DFT results

| Compound | Symmetry | System | Method | Remark | Result |
|---|---|---|---|---|---|
| CuO | P42/mmc | (101) surface, 7.6 Å film | r2SCAN+D3(BJ) | - | N(E) within ~0.2 eV of EF 0.677 states/eV per atom |
| rock-salt CZr(001) surface | Fm-3m | 11.8 Å film | GGA-PBE | - | N(E) within ~0.2 eV of EF 0.166 states/eV per atom |
| HfSi2Ti(010) surface | Pmc21 | 5.1 Å film | GGA-PBE | - | N(E) within ~0.2 eV of EF 1.081 states/eV per atom |
| HfN2W(11-20) surface | P-6m2 | 4.4 Å film | GGA-PBE | - | N(E) within ~0.2 eV of EF 0.796 states/eV per atom |
| MgO | - | thin (001)-oriented layer, about 10 Å thick, with Cu for the outermost Mg | optB86b-vdW | - | N(E) within ~0.2 eV of EF 0.487 states/eV per atom |
| NTa | - | thin (11-20)-oriented layer, about 10 Å thick | r²SCAN | - | N(E) within ~0.2 eV of EF 0.416 states/eV per atom |
| rock-salt CHf(001) surface | Fm-3m | 11.6 Å film | LDA | - | N(E) within ~0.2 eV of EF 0.154 states/eV per atom |
| MoReS4 | Pm | sheet, 2 layers | r2SCAN+rVV10 | doubtful: the k-mesh, or the interpolation on it, may be too coarse | N(E) within ~0.2 eV of EF 0.464 states/eV per atom |
| rock-salt InN | Fm-3m | (001) surface, 7.0 Å film | LDA | doubtful | N(E) within ~0.2 eV of EF 0.141 states/eV per atom |
| RuCuAl2 | Cmme | (110) surface, 8.7 Å film | LDA | - | N(E) within ~0.2 eV of EF 0.521 states/eV per atom |
| delafossite CoO2Pd(11-20) surface | R-3m | 8.4 Å film | GGA-PBEsol | - | N(E) within ~0.2 eV of EF 0.535 states/eV per atom; spin polarisation near the Fermi level -27.96 %; maximum site-projected spin moment 1.363 μ_B |
| Ge2TaTi(010) surface | Amm2 | 6.0 Å film | LDA | - | N(E) within ~0.2 eV of EF 0.904 states/eV per atom |
| Si2CGe | P3m1 | - | r²SCAN | - | N(E) within ~0.2 eV of EF 0.168 states/eV per atom |
| CoSn2(101) surface | I4/mcm | 4.2 Å film | GGA-PBE | - | N(E) within ~0.2 eV of EF 1.090 states/eV per atom |
| AlSb | I-4m2 | (100) surface, 21.7 Å film | GGA-PBE | - | N(E) within ~0.2 eV of EF 0.349 states/eV per atom |
| Ta | Im-3m | (110) surface, 18.5 Å film | optB88-vdW | - | N(E) within ~0.2 eV of EF 1.281 states/eV per atom |
| MoW2(001) surface | I4/mmm | 14.2 Å film | r²SCAN | - | N(E) within ~0.2 eV of EF 0.785 states/eV per atom |
| PdNi | - | (110) film, about 9 Å thick ({100} on the underlying cubic axes), with Cu for the outermost Pd | r²SCAN | - | N(E) within ~0.2 eV of EF 1.124 states/eV per atom; spin polarisation near the Fermi level -75.87 %; maximum site-projected spin moment 0.940 μ_B |
| AuLa2Pt(010) surface | Amm2 | 5.9 Å film | GGA-PBEsol | - | N(E) within ~0.2 eV of EF 0.761 states/eV per atom |
| AgAl | R-3m | (11-20) surface, 10.4 Å film | LDA | - | N(E) within ~0.2 eV of EF 0.397 states/eV per atom |
| FeMnNiPd(110) surface | Pmm2 | 4.3 Å film | LDA | - | N(E) within ~0.2 eV of EF 0.943 states/eV per atom; spin polarisation near the Fermi level -58.06 %; maximum site-projected spin moment 3.768 μ_B |
| hcp Cu(10-10) surface | P63/mmc | 10.9 Å film | LDA | - | N(E) within ~0.2 eV of EF 0.354 states/eV per atom |
| Ge2Th(001) surface | Cmcm | 6.0 Å film | GGA-PBEsol | doubtful | N(E) within ~0.2 eV of EF 0.721 states/eV per atom |
| hcp Ag(0001) surface | - | 12.1 Å film | PBE+SOC | - | N(E) within ~0.2 eV of EF 0.292 states/eV per atom |
| C3Nb2Ta(010) surface | Immm | 4.4 Å film | GGA-PBEsol | doubtful | N(E) within ~0.2 eV of EF 0.352 states/eV per atom |
| GaIn2SeTe2(11-20) surface | P3m1 | 6.3 Å film | r²SCAN | - | N(E) within ~0.2 eV of EF 0.183 states/eV per atom |
| ReRu | R-3m | (10-10) surface, 6.3 Å film | LDA (VWN) | - | N(E) within ~0.2 eV of EF 1.011 states/eV per atom |
| N3Ti2Zr(010) surface | Immm | 6.6 Å film | GGA-PBEsol | - | N(E) within ~0.2 eV of EF 0.407 states/eV per atom |
| PtSi2Zr(010) surface | Pmc21 | 20.8 Å film | GGA-PBEsol | - | N(E) within ~0.2 eV of EF 0.605 states/eV per atom |
| AgCuZn2(110) surface | P4/mmm | 4.3 Å film | GGA-PBE | doubtful | N(E) within ~0.2 eV of EF 0.369 states/eV per atom |
| AgAuCu2Sn2(100) surface | I4mm | 6.2 Å film | GGA-PBEsol | doubtful | N(E) within ~0.2 eV of EF 0.383 states/eV per atom |
| Fe2GeSi | P21 | - | GGA-PBE | - | N(E) within ~0.2 eV of EF 0.839 states/eV per atom; spin polarisation near the Fermi level -66.97 %; maximum site-projected spin moment 1.099 μ_B |